When a (110) slab of V-Mo-Ni compound VMoNi<sub>4</sub> (C2/m, #12) (9.8-Å-thick slab) is calculated with LDA (remark: doubtful: it includes the strain energy of another functional's geometry), the surface formation energy is 3.39 J m-2.

When the (001) scheelite-type silver(I) perrhenate surface (8.7-Å-thick slab) is calculated with PBEsol (remark: doubtful: it includes the strain energy of another functional's geometry), the surface formation energy is 0.33 J m-2.